According to binary-encounter-Bethe (BEB) theory on Hartree-Fock orbitals with an ωB97M-V threshold, gaseous TiF4(NHMe2) (name: (dimethylamine)tetrafluorotitanium) (remark: not checked against measurements; Hartree-Fock's electronic state may differ from DFT's) has a total electron-impact ionization cross section at 100 eV of 13.4 Å², a total electron-impact ionization cross section at 200 eV of 11.9 Å², a total electron-impact ionization cross section at 500 eV of 7.65 Å² and a total electron-impact ionization cross section at 1000 eV of 4.82 Å².
At the optB88-vdW//rev-vdW-DF2 level, the reaction AlH(CH3)2* + TiF4* → AlH(CH3)2F* + TiF3* on the Al-terminated Al3Ti(110) surface (remark: this method puts whole depositions too far uphill) shows a reaction energy (each species adsorbed separately) of 0.37 eV.
At the r²SCAN with semicore states level, an In atom (bonded to 5 O at 2.03 to 2.18 Å) in low-density a-InGaZnO4 (ρ = 5.24 g/cm³) (non-defective cell, melt-quench realization 4) (remark: such values missed their lab check, which had only other elements; a learned potential made the glass) shows a quadrupole coupling C_Q of ¹¹⁵In of -172 MHz.
According to r²SCAN+rVV10, the band of the Si-O stretch of OH bonded to Si (mixed with the motion of the slab's own bonds; bend of OH bonded to Si; one mode per cell) at the reacting site after the step O-H* + SiHCl3 → O-SiHCl2* + HCl on amorphous SiO2 with 4.1 OH per nm² (1.5 nm² cell) (remark: not checked against measurements; one small patch, and a learned potential made the glass; the product may have lower forms; less sure, as it couples to atoms that were held) has an infrared intensity (per cell, field normal to the surface) of 2.4 km/mol.
According to rev-vdW-DF2, an ordered monolayer of the thiol C6H5F9S (R-SH → RS* + H*, R = 1H,1H,2H,2H-perfluorohexyl, H* on a surface anion) on clean monoclinic HfO2(-111) (3-molecule cell, 3.44 molecules/nm²) (remark: this kind of calculation missed its lab check; such tilts were far too large; protons moved, so the layer isn't quite the equation's product) has a mean tilt of the tails from the surface normal of 34.3 degrees.
At the PBE0-D3(BJ)/SMD//B3LYP-D4 level, the aqueous cleavage of the B-O bond of [B(OH)2F-OSiH3]⁻ (a cluster model of borosilicate glass) by acid hydrolysis with H3O⁺ (with 3 extra water molecules treated explicitly, 1 mol L⁻¹ etchant, via a dissociative pathway) (remark: this method missed its lab check) shows a Gibbs energy barrier at 25 °C (largest rise from the reactants or any minimum reached first) of 35.6 kJ/mol and a log10 of the Eyring rate per bond in s⁻¹ (25 °C, 1 mol/L of etchant) of 6.6.
At the HSE06 on r²SCAN+rVV10 geometries level, wurtzite GaN with Yb on 16.7% of the cation sites (stress-free, one quasi-random Ga40Yb8N48 cell, lowest unconstrained path found for polarization reversal in 48 formula units) (remark: 4f levels left out) shows a calculated band gap (at the transition state) of 2.93 eV.
According to HSE06 on r²SCAN geometries, an O atom (bonded to 3 Ga; 3.58 Å from the defect) at an O vacancy (charge 0; the missing O was bonded to 4 Ga; nearest metals Ga at 1.8 Å, Ga at 2.1 Å, Ga at 2.3 Å, Ga at 2.3 Å and Ga at 3.2 Å) in amorphous In-Ga oxide (In:Ga = 1:2) (remark: such values missed their lab check; a learned potential made the glass) has a quadrupole coupling C_Q of ¹⁷O of 6.27 MHz.
According to ωB97M-V//ωB97X-D3(BJ), gaseous MoCl3(OtBu) (name: (tert-butoxo)trichloromolybdenum) has a Mo 4d share of the extra electron's orbital in the relaxed anion of 67 %, a Cl 3p share of the extra electron's orbital in the relaxed anion of 21 %, a O 2p share of the extra electron's orbital in the relaxed anion of 6 %, a share of the extra electron's orbital in the relaxed anion that lies outside the free atoms' occupied shells of 4 % and a root-mean-square radius of the extra electron's orbital in the relaxed anion of 1.7 Å.
According to LDA, the rutile phase of TiO2 (film orientation (111), coherent with IrO2 substrate, space group Cm (No. 8), ideal rutile basis with a ≤ b, single domain, temperature 0 K, constant strain) (remark: the same calculation in r2SCAN+rVV10 missed its lab check; a very soft mode makes the permittivity uncertain normal to the film; functionals disagree on whether it's polar; its symmetry isn't settled; undoped rutile TiO2 comes out much too soft) has a lower bound on the mean static permittivity of 280, a lower bound on the static permittivity normal to the film of 240, a lower bound on the static permittivity along a of 150, a lower bound on the static permittivity along b of 150 and a lower bound on the static permittivity along c of 550.
According to scalar-relativistic r²SCAN, the Si + Ru system (two neutral atoms in free space) (b = 0 trajectory on the lowest electronic state found, as a function of relative translational energy) (remark: not checked against measurements) has a distance of closest approach (at 1 eV) of 1.610 Å, a distance of closest approach (at 3 eV) of 1.552 Å, a distance of closest approach (at 10 eV) of 1.420 Å, a distance of closest approach (at 30 eV) of 1.230 Å, a distance of closest approach (at 100 eV) of 0.995 Å and a distance of closest approach (at 300 eV) of 0.762 Å.
At the rev-vdW-DF2 level, SiH adsorbed on Ru(0001) already carrying 11.8 F adatoms per square nanometre (in-plane cell area 1.02 nm²) (remark: an adsorbed state may be short-lived) shows a net Bader charge on the adsorbate of 0.94 e, a work function change on adsorption of -0.33 eV and a highest harmonic wavenumber of the adsorbate of 2177 cm-1.
According to LAK, N on O's site in a stack of amorphous Al2O3 between Pt(111) electrodes (1.1 Å from the electrode's outer plane at interface 1, at a site bonded to 2 Al + 1 Pt, 9.9×10¹³ per cm²) (remark: one site in one model; the defect moves or rebonds away from this site; run without spin) has a number of Bader electrons that the electrode gains from the defect of -0.03 and a Bader charge of the N atom of -1.12 e.
According to PBE0-D3(BJ)//ωB97X-D3(BJ), dissociative electron ionisation of an isolated RuOBr2 molecule giving neutral RuBr2, O⁺ and 2 outgoing electrons (remark: not checked against measurements; a ground state's spin is unsure) has a thermochemical threshold energy at 0 K of 17.94 eV.
According to r²SCAN ΔSCF on r²SCAN+rVV10 geometries, an N atom (in H5NSi3; bonded to 3 Si, and to Co of the surface) of reacted trisilylamine (split into H8NSi3 (on Co) and H (on Co)) on bare Co(0001) (coverage 1.19 per nm²) (remark: its lab check passed, but had no case like this; other products may be lower) has a core-level N 1s binding energy (from the Fermi level, calibrated to one measured line) of 397.20 eV.
According to r²SCAN ΔSCF on r²SCAN+rVV10 geometries, a surface Al atom (bonded to 2 F and 2 O; 1.0 Å below the surface's top heavy atom) of am-Al2O3 with a surface F concentration of 7.2 at./nm² (remark: its lab check passed, but had no case like this; one small patch, and a learned potential made the glass; the surface is metastable, as it has a lower form; its calibration, in a metal, may not carry over) has a core-level Al 2p3/2 binding energy (from the vacuum level, calibrated to one measured line) of 81.18 eV.
According to r²SCAN-D4/SMD//B3LYP-D4, the Si–N bond-breaking reaction between OH⁻ and a cluster mimicking silicon nitride (Si(NH2)2(OH)-NHSiH3) under aqueous conditions (explicit solvation by 3 further H2O, 1 mol dm⁻³ etchant, associative mechanism as an alternative to the lowest route found) (remark: this method missed its lab check; ωB97M-V's Si-N barriers are far below those from measured etch rates) has a Gibbs energy barrier at 25 °C (largest rise from the reactants or any minimum reached first) of 57.2 kJ/mol.
According to ωB97X-D3(BJ), gaseous InF3⁺ (doublet, cation of: indium trifluoride) has a Hirshfeld charge on the In atom of 1.29 e, a least positive Hirshfeld charge on one F atom of -0.20 e, a most positive Hirshfeld charge on one F atom of -0.05 e, a Hirshfeld spin population on the In atom of -0.01, a lowest Hirshfeld spin population on one F atom of -0.01 and a highest Hirshfeld spin population on one F atom of 0.50.
According to HSE06 on r²SCAN geometries, an In atom (bonded to 5 O and 1 H; to 6 O without the defect; 1.94 Å from the defect) at interstitial H (charge -1; as H on metal; nearest metals Zn at 1.7 Å, In at 1.9 Å, In at 3.0 Å, In at 3.3 Å and Ga at 3.4 Å) in amorphous In-Ga-Zn oxide (In:Ga:Zn = 3:1:1) (remark: such values missed their lab check, which had only other elements; a learned potential made the glass; usually not the lowest form at this charge; the sign means little, as η is near 1) has a quadrupole coupling C_Q of ¹¹⁵In of 205 MHz.
According to RPBE//rev-vdW-DF2, Al(CH3)I2/γ-TiAl(110) (Al-terminated) (remark: the same calculation in rev-vdW-DF2 missed its lab check; some starts fell apart, so it may be short-lived) has an adsorption energy (negative if bound) of -1.00 eV and a formation energy (against Al(s), CH4(g), HI(g) and H2(g)) of -2.24 eV.
At the GGA-PBEsol level, the ferroelectric orthorhombic phase of HfO2 with 12.5% Ce on cation sites, the dopants in a cluster of adjacent sites (Hf28Ce4O64 supercell, zero stress) (remark: not checked against measurements) shows a mean optical permittivity of 5.49.
At the HSE06 level, the Ti interstitial in β-trisilicon tetranitride (charge +2, spin 1, about S6 symmetry, nucleus: Si with 4 N at 1.70 to 1.77 Å, 2.84 Å from the atom with the most spin, mean of 6 alike) shows a net spin on the atom (in its Voronoi cell) of 0.012 electrons and a net d spin on the atom (in its PAW sphere) of 0.003 electrons.
According to RPBE on rescaled r²SCAN geometries, the C-O pair (interstitial C and O off-centre on a vacant Ir site) in Ir in Fm-3m (108-site supercell, 5.16 Å apart, sharing no host neighbours, C beside 6 Ir, O beside 3 Ir) (remark: not checked against measurements; may include binding to the vacancy beside O; the interaction reaches far, so further shells and periodic images may matter) has a binding energy (positive if they attract) of 0.091 eV.
According to CCSD(T)//PBE0-D3(BJ), the gas-phase reaction BCl2(OiPr) → BHCl2 + Me2CO (remark: not checked against measurements) has an activation enthalpy at 298 K (one step) of 216.6 kJ/mol.